Computed values

Platinum incorporated on the iron sublattice (next to 1 Al and 13 Fe) in Fe8Al (I4/mmm, #139) (1 out of 24) was studied in HSE06 hybrid DFT (remark: doubtful: it includes the strain energy of another functional's geometry), where its substitution energy equals -1.2 eV.
The (100) surface of HgGeSe (Pmn21) (7.8 Å film) was studied in HLE17, where its electron affinity equals 4.8 eV.
ordered Ba0.5Ca0.5Te2 (P4/nbm, #125) was studied in GGA-PBEsol, where its elastic constant C44 equals 21.39 GPa, its Poisson's ratio (Hill average) equals 0.270, its longitudinal speed of sound in a polycrystal equals 3.356 km/s, its transverse speed of sound in a polycrystal equals 1.883 km/s and its elastic Debye temperature equals 193.8 K.
Titanium incorporated on the zirconium sublattice (9-fold site) in Zr2Ni2Si3 (P21/m, #11) (1 out of 8) was studied in r2SCAN meta-GGA, where its density of states within about 0.4 eV of the Fermi level equals 0.454 states/eV per atom.
Within rVV10, VTe5 (Cmcm, #63) is found to have a lowest optical phonon at the zone centre (negative if imaginary) of 19.25 cm⁻¹.
Within HSE06 hybrid DFT, a (110)-cut slab of NbVMn2 (thickness t ≈ 10 Å) is found to have a calculated band gap of 0.0 eV.
Within HSE06 hybrid DFT, arsenic incorporated on the antimony sublattice in AgCuSb (P4/nmm, #129) (1 out of 8) is found to have a density of states within about 0.4 eV of the Fermi level of 0.260 states/eV per atom.
Silver incorporated on the zinc sublattice in Ti2TaZn6 (P6/mmm, #191) (1 out of 18) was studied in r2SCAN meta-GGA, where its lattice constant a equals 7.359 Å, its lattice constant c equals 2.895 Å, its mean distance from the doped site to its 3 nearest neighbours equals 2.499 Å and its change in volume per atom equals 0.963 %.